{"compound": "Sc3Zr2N4", "space_group": "C2/m", "method": "r²SCAN", "width of the energy range where the principal components of Re ε differ in sign [eV]": 0.00, "average imaginary part of the interband relative permittivity (800–2500 nm)": 25}
{"compound": "MgRuTeO6", "space_group": "P42nm", "method": "r²SCAN", "incompressibility [GPa]": 197}
{"compound": "LuCuB5O10", "space_group": "Ibam", "method": "r²SCAN+U", "saturation magnetic polarisation Js [T]": 0.071}
{"compound": "Y2Fe3Ir2B4", "space_group": "Fmmm", "method": "r²SCAN", "ωp [eV]": 1.38, "r.m.s. Fermi speed [×10⁵ m/s]": 2.55, "product of electrical resistivity ρ and carrier mean free path λ [×10⁻¹⁶ Ω m²]": 72.0, "lowest plasma frequency ωp [eV]": 1.07, "maximum plasma energy ħω_p [eV]": 1.74, "ρλ along the most favorable axis [×10⁻¹⁶ Ω m²]": 52.6}
{"compound": "Sr2Au3Ga5", "space_group": "Ibam", "method": "r²SCAN", "ρ × λ (worst axis) [×10⁻¹⁶ Ω m²]": 21.0}
{"compound": "Ca3ScPd4", "space_group": "P4/mmm", "method": "r²SCAN", "remark": "metallic, and in good metals electrons carry most of the heat", "bulk-to-shear modulus ratio": 2.63, "longitudinal wave velocity [km/s]": 4.20, "vt [km/s]": 2.11, "vm [km/s]": 2.36, "characteristic Debye temperature Θ [K]": 257, "minimum lattice thermal conductivity κ_min [W/m-K]": 0.62}
{"compound": "Zr2VPt", "space_group": "P4/mmm", "method": "r²SCAN", "average spin moment per V atom including induced moments [μ_B]": 1.71}
{"compound": "BaCo2(PO4)2", "space_group": "R-3", "method": "r²SCAN+U shifted to the HSE06 gap", "refractive index at 589 nm (E ⊥ c)": 1.77, "refractive index nc at 589 nm": 1.76}